Computed values

formula; space group; system; method; result
Ge2OS7Si2; I41/a; -; HSE06 hybrid DFT; calculated direct gap Eg^dir 3.75 eV
copper zinc beryllium telluride (Cu2ZnBeTe4); I-42m; -; r2SCAN+rVV10; ΔR between polarizations at 633 nm 32 points
Lu-Ni-Cu-Al compound LuNi2Cu2Al; Cmmm; -; phonons alone in r2SCAN, at 300 K; r2SCAN electron mean free path at 300 K 11.0 nm
Li3MnF6; P1; -; r2SCAN+U; atomic volume 9.9 Å³ per atom
manganese palladium platinum oxide (MnPdPt2O6); R3; -; r2SCAN+U; "rigidity modulus 54 GPa; Young's modulus E 147 GPa"
dysprosium aluminum boride (DyAlB4); Cmmm; -; r2SCAN meta-GGA; E_form -0.55 eV atom⁻¹
magnesium nickel oxide (Mg5Ni8O13); P3; -; r2SCAN+U; "density ρ 5.55 g/cc; decomposition energy (negative if stable) 7 meV/atom"
nickel(II) stannate; R3c; temperature: 300, mass of: Sn, mass: 195.1; Boltzmann equation in r2SCAN+U, with Sn's mass set to 195.1; "mean phonon Γ/ω at 300 K (r2SCAN+U BTE, atomic mass of one species altered) 1.21 %; fraction of κL due to wave-like tunneling at 300 K from the r2SCAN+U Boltzmann transport equation with one element's atomic mass altered 1.17 %; ratio of four-phonon to total scattering for heat-transporting modes at T = 300 K in an r2SCAN+U BTE calculation with the mass of one atomic species altered 2.5 %; phonon MFP at 50% κL accumulation at 300 K from the r2SCAN+U BTE with the atomic mass of one element modified 167.9 nm"
bismuth magnesium aluminum telluride (BiMg2AlTe2); P3m1; (01-14) surface; r2SCAN+rVV10; surface energy per unit area 0.50 J m-2
BaLaN3Si; Cmce; -; r2SCAN meta-GGA; atomic volume 15.9 Å³ per atom
Ti-Ni-Be compound TiNi11Be8; P4/mmm; (100) surface, spin-restricted; r2SCAN meta-GGA; surface energy per unit area 2.68 J m-2
sodium zinc phosphide (Na4ZnP2); R-3m; -; G0W0 from r2SCAN, with spin-orbit coupling where it matters, at 300 K; DOS mass of electrons mde from G0W0 quasiparticle bands 0.22 mₑ
As4CuGaSi2; I-42m; -; HSE06 hybrid DFT; "calculated direct gap Eg^dir 0.77 eV; density ρ 4.80 g/cc; decomposition energy (negative if stable) 34 meV/atom"
CrTiNbO6; P-421m; -; r2SCAN+U; bulk modulus B 229 GPa
(110) magnesium difluoride surface; Pbcn; -; r2SCAN meta-GGA; surface energy per unit area 0.81 J m-2
double perovskite La2MgO6Sn; -; -; HSE06 hybrid DFT; calculated bandgap 5.81 eV